crystal  space group  system  functional  remark  γ_surf [J m⁻²]
triclinic Ti3Tb4O12  P-1  (011) surface plane  DFT-r2SCAN  -  1.35
Zn4Be3Ge3O13  P-43n  (111) surface  DFT-r2SCAN  may be polar  1.21
monoclinic B3O2F5  P21  (10-5) surface plane  DFT-r2SCAN  -  0.08
monoclinic AlTlFeH6  C2/m  (110) surface plane, no spin  r2SCAN+rVV10  -  0.15
monoclinic TiCo2O6  P21/c  (010) surface plane  DFT-r2SCAN  -  1.17
rhombohedral Pb3Sb4O9  R3c  (11-20) surface plane  DFT-r2SCAN  -  0.40
K2HgZn2SnTe6  C2/c  (11-2) surface  r2SCAN+rVV10  -  0.33
HfSnTe3  Fddd  (101) surface  DFT-r2SCAN  -  0.19
Y3InN2  P63/mmc  (10-12) surface  DFT-r2SCAN  -  1.24
monoclinic ReRb3O5  P21/c  (010) surface plane  DFT-r2SCAN  -  0.19
NbNOF6  P42cm  (110) surface  r2SCAN+rVV10  -  0.20
half-Heusler SnCoTa  -  (331) surface plane, no spin  DFT-r2SCAN  may be polar  2.51
monoclinic B4P4H16F4  P21/m  (210) surface plane  r2SCAN+rVV10  -  0.17
PbSb2O6-type SrSb2O6  P-31m  (10-11) surface plane  DFT-r2SCAN  -  0.99
chalcopyrite SnMgAs2  -  (103) surface plane  r2SCAN+rVV10  -  0.84
cubic Bi4Ba3O12  Im-3  (301) surface plane  DFT-PBEsol  -  0.76
InTi2C MAX phase  -  (20-21) surface plane  DFT-r2SCAN  -  1.97
orthorhombic BeZnS2  Pmn21  (100) surface plane  DFT-r2SCAN  -  0.55
WC-type NbN  -  (30-31) surface plane  DFT-r2SCAN  -  2.93
tetragonal Sn2ZnCdAs4  I-4  (101) surface plane  r2SCAN+rVV10  -  0.86
MgAl2SiN4  Pmn21  (120) surface  DFT-r2SCAN  -  2.24
NiPd3O8  P-3m1  (0001) surface, no spin  DFT-r2SCAN  -  0.05
triclinic GeSiB2As4O13  P1  (010) surface plane  DFT-r2SCAN  may be polar  0.45
In4C6Te5  P-3m1  (0001) surface  r2SCAN+rVV10  -  0.13